At the HSE06-D3(BJ)//r²SCAN+rVV10 level, the reaction AsH2C(CH3)3(g) → AsHC(CH3)3* + H* (dissociative adsorption; AsHC(CH3)3 goes to the In atom and H to the P atom) at two bonded surface atoms (bare In and bare P) on clean InP(111)A-2×2 (1.80 nm² cell) (remark: not checked against measurements) shows an E_ads before reaction (negative = bound) of -0.89 eV and a ΔE_rxn from the separated reactants to the product of -1.14 eV.
According to RPBE//r²SCAN+rVV10, the reaction O-H* + Ti(OEt)4 → O-Ti(OEt)3* + EtOH (first ligand exchange) on hydroxylated anatase-phase TiO2 (001), terminal OH site density 4.7 per nm² (surface supercell of 1.28 nm²) (remark: not checked against measurements) has an E_ads before reaction (negative = bound) of 0.92 eV and an energy change from the separated reactants to the separated products, at the energetically preferred site found of 0.27 eV.
According to RPBE//r²SCAN+rVV10, the reaction B-O-H* + SiH3(NiPr2) → B-O-SiH3* + HNiPr2 (next cycle's ligand exchange; following O-H* + BCl3 → O-BCl2* + HCl and then O-BCl2* + H2O → O-BCl(OH)* + HCl and then O-BCl(OH)* + H2O → O-B(OH)2* + HCl; the grafted B is bonded to one O of the surface) on α-cristobalite SiO2(101) surface with 4.9 single silanol groups/nm² (simulation cell of area 1.63 nm²) (remark: not checked against measurements) has an adsorption energy E_ads of the reactant (negative = exothermic) of 0.37 eV, a final-state energy with the by-product desorbed, referenced to the isolated reactants of -0.57 eV, an energy change on going from infinitely separated reactants to surface-bound products, before any desorb of -0.02 eV and a ΔE for desorption of the volatile product of -0.55 eV.
At the r²SCAN+rVV10 level, the ligand transfer O* + GeF4 → O-GeF3* + F*, which hands F to a top Zn atom (originally bonded to 3 O) on clean (10-10)-oriented slab of wurtzite ZnO (cell area 1.34 nm²) (remark: not checked against measurements) shows an E_ads before reaction (negative = bound) of -2.58 eV and a ΔE from the separated reactants to the product of -2.31 eV.
According to HSE06-D3(BJ)//r²SCAN+rVV10 with a ωB97M-V cluster correction, the etch step (*Ge)SiH2(OH) + HF(g) → *GeH + SiH2F(OH)(g) (HF breaking the last Si-Ge back bond) on Ge(111):H (1 H per top Ge) (in-plane cell area of 1.25 nm²) (remark: not checked against measurements) has an adsorption energy E_ads before reaction (negative = exothermic) of -0.38 eV, a ΣE(isolated products) − ΣE(isolated reactants) of -1.10 eV, a final-state energy relative to the separated reactants (products still adsorbed) of -1.33 eV and an energy required to desorb the volatile reaction product of 0.23 eV.
At the HSE06-D3(BJ)//r²SCAN+rVV10 with a ωB97M-V cluster correction level, the reaction N-H* + Al(OiPr)3 → N-Al(OiPr)2* + iPrOH (first ligand exchange) on β-Si3N4(0001) (NH2: 6.0/nm², NH: 6.0/nm²) (simulation cell of area 1.50 nm²) (remark: not checked against measurements) shows an adsorption energy E_ads of the reactant (negative = exothermic) of -2.40 eV, a final-state energy with the by-product desorbed, referenced to the isolated reactants of -0.13 eV, an energy change on going from infinitely separated reactants to surface-bound products, before any desorb of -1.66 eV and a ΔE for desorption of the volatile product of 1.53 eV.
According to r²SCAN+rVV10, the ligand transfer Cl* + Si(CH3)3(NMe2) → NMe2* + SiCl(CH3)3, which hands NMe2 to a top Hf atom (originally bonded to 4 O and 3 Cl) on chlorinated m-HfO2(-111) with 9.2 Cl/nm² (cell area 1.31 nm²) (remark: not checked against measurements; includes the strain of a crowded layer) has an E_ads before reaction (negative = bound) of -0.49 eV and a reaction energy from the separated reactants to the separated products, in the surface's lowest form found of 0.77 eV.
According to r²SCAN+rVV10, the reaction SnH4(g) → SnH3* + H* (dissociative adsorption) at the two atoms of one dimer (bare Ge and bare Ge) on clean Si(001)-2×1 (2.36 nm² cell) (remark: not checked against measurements) has an E_ads before reaction (negative = bound) of -0.70 eV.
According to HSE06-D3(BJ)//r²SCAN+rVV10 with a ωB97M-V cluster correction, the reaction H(g) + F* → HF(g) (abstraction by a radical) at a surface Si atom on F-covered Si(111) (1.15 nm² cell) (remark: not checked against measurements) has an E_ads before reaction (negative = bound) of 0.02 eV, an energy change on going from the separated reactants to the separated products of -0.22 eV, a reaction energy excluding product desorption (separated reactants to adsorbed products) of -0.46 eV and an energy cost of desorbing the gaseous product from the surface of 0.25 eV.
At the HSE06-D3(BJ)//r²SCAN+rVV10 level, the etch step SOCl2(g) → Cl (on 2 In) + SOCl (on 1 In and 1 O), with the surface's In-O parted (SOCl2 breaking its S-Cl bond) on bare bixbyite In2O3(111) (1.78 nm² cell) (remark: not checked against measurements) shows an adsorption energy E_ads before reaction (negative = exothermic) of -1.03 eV and a reaction energy ΔEr (product relative to isolated reactants) of -3.07 eV.
According to rev-vdW-DF2//r²SCAN+rVV10, the ligand transfer F* + SiFCl3 → Cl* + SiF2Cl2, which hands Cl to a top Al atom (originally bonded to 3 O and 3 F) on fluorine-passivated α-Al2O3(0001) with 15.3 fluorine atoms per nm² (cell area 1.37 nm²) (remark: not checked against measurements) has an E_ads before reaction (negative = bound) of -0.25 eV and a reaction energy from the separated reactants to the separated products, in the surface's lowest form found of 0.61 eV.
According to HSE06-D3(BJ)//r²SCAN+rVV10, the reaction N2H4(g) → NH2* + NH2* (dissociative adsorption; NH2 goes to the Al atom and NH2 to the N atom) at two bonded surface atoms (bare Al and bare N) on clean (10-10) surface of AlN (surface supercell of 1.23 nm²) (remark: not checked against measurements) has an E_ads before reaction (negative = bound) of -2.68 eV and a reaction energy for the lowest-energy site found, from separated reactants to product of -3.17 eV.